DFT results

formula	case	method	remark	result
amorphous SiO2 with 4.1 OH per nm², carrying the product of O-H* + Ru(PhEt)(Et-chd) → O-Ru(PhEt)(Et-chd·H)*	reaction Ru(PhEt)(Et-chd·H)* + H2 → Ru(Et-chd·H)(H2)* + PhEt, 1.45 nm² cell	HSE06-D3(BJ)//r2SCAN+rVV10	not checked against measurements; a lower path may exist; from a constrained structure, not a true saddle; one patch of a glass that a learned potential made; the precursor's own reaction is doubtful; the slab has a lower form	activation barrier (from the adsorbed state) 1.80 eV; transition-state energy (relative to the separated reactants) 1.71 eV
Si(100)(2×1)-F, one F atop each dimer atom	etch step (*Si)2GeF2 → the surface without it + GeF2(g) (GeF2 leaving; once the site has reacted with 1 F2; Ge in place of the reacting Si atom), 1.18 nm^2 surface supercell	r2SCAN+rVV10	this method missed its lab check on barriers	activation barrier 2.02 eV; reverse barrier (from the adsorbed products) 0.16 eV; overall barrier (largest rise from any state to a later one, desorption included) 2.43 eV
adsorbate-free Si(001)-(2×1) strained biaxially by +3.0% in the surface plane	reaction Ge (adatom) + Si (top layer) → Ge (top layer) + Si (adatom) (an adatom's exchange into the top layer), periodic surface cell, 2.51 nm²	r2SCAN+rVV10	not checked against measurements; a bare dimer is flat rather than buckled in some state; on this stretched face a flat dimer may be lower	activation barrier (from the start of the path) 1.37 eV; reverse barrier 0.67 eV; overall barrier (largest rise from any state to a later one) 1.37 eV
β-Si3N4(0001) with 6.0 NH2 and 6.0 NH per nm²	reaction N-WCl4* + NH3 → N-WCl3(NH2)* + HCl (co-reactant's ligand exchange; following N-H* + WCl5 → N-WCl4* + HCl; the grafted W is bonded to one N of the surface; one surface proton has also moved), 1.50 nm² cell	r2SCAN+rVV10	this method missed its lab check on barriers	activation barrier (from the adsorbed state) 1.17 eV; transition-state energy (relative to the separated reactants) 0.19 eV; reverse barrier (from an intermediate) 0.59 eV; overall barrier (largest rise from any state to a later one, desorption included) 1.72 eV
clean Ge(111) 2×2 surface with Ge adatoms	reaction PH3(g) → PH2* + H* (dissociative adsorption; PH2 goes to the Ge rest atom and H to the Ge adatom) at an adatom and the nearest rest atom (bare Ge and bare Ge), periodic surface cell, 1.66 nm²	r2SCAN+rVV10	this method missed its lab check on barriers	activation barrier (from the adsorbed state) 0.28 eV; transition-state energy (relative to the separated reactants) 0.04 eV; reverse barrier 0.99 eV; overall barrier (largest rise from any state to a later one) 0.28 eV
amorphous HfO2 surface bearing 6.7 OH groups per nm²	reaction O-[C3H9Si]* + Hf(OtBu)4 → O-Hf(OtBu)3* + [C3H9Si]OtBu (Hf(OtBu)4 = tetrakis(tert-butoxo)hafnium) at a full inhibitor layer of (dimethylamino)trimethylsilane (bound by SiMe3(NMe2) + H* → SiC3H9* + C2H7N; 2.5 per nm²), simulation cell cross-section 1.19 nm²	rev-vdW-DF2//r2SCAN+rVV10	not checked against measurements; crowded by its periodic images; one patch of a glass that a learned potential made	activation barrier (from the adsorbed state) 2.22 eV